Ba2ScBiO6 [R-3], -1% biaxial strain in the (0001) plane
functional: M05-2X
calculated band gap E<sub>g</sub>: 7.1 eV

CaTi<sub>2</sub>Au<sub>3</sub> [P4/mmm, No. 123]
functional: SevenNet-0 (machine-learned potential)
G<sub>VRH</sub>: 13.14 GPa
Hill Young's modulus E<sub>H</sub>: 37.59 GPa
elastic stiffness coefficient c<sub>11</sub>: 124.4 GPa
elastic stiffness coefficient c<sub>12</sub>: 119.8 GPa
elastic stiffness coefficient c<sub>13</sub>: 65.16 GPa
elastic stiffness coefficient c<sub>33</sub>: 99.00 GPa

Ba<sub>2</sub>PbSrO<sub>4</sub> [P4/mmm, No. 123]
functional: DFT-r2SCAN
remark: doubtful: the cell and its end members may not have kept one structure
energy of mixing ΔE<sub>mix</sub> (reference states: Ba<sub>3</sub>SrO<sub>4</sub> and Pb<sub>3</sub>SrO<sub>4</sub>, both in space group Pm-3m): -12.68 meV/atom

Zr<sub>3</sub>S<sub>2</sub>Se<sub>4</sub> [P-3m1, No. 164]
functional: DFT (LDA)
lowest ω<sub>opt</sub>(Γ) (< 0 if imaginary): 23.48 1/cm

ordered InP<sub>0.25</sub>As<sub>0.25</sub>Sb<sub>0.5</sub> [P-42m, No. 111]
functional: DFT-r2SCAN
formation energy from the elements: -0.3 eV/atom

NbSi<sub>5</sub>C<sub>6</sub> [P3m1, No. 156]
functional: PET-OMAD-S (machine-learned potential)
formation energy from the elements: -0.1 eV/atom

HfSSe [P3m1, No. 156], at 1.5 GPa
functional: HSE06+D3(BJ)
remark: without LO-TO splitting
highest Γ-point phonon frequency: 346 1/cm

ε-indium sulfide, -3% biaxial strain in the (11-20) plane
functional: DFT-HSE06
calculated band gap E<sub>g</sub>: 1.6 eV
experimental value: unstrained In2S3 (β, I41/amd): band gap = 2.0 eV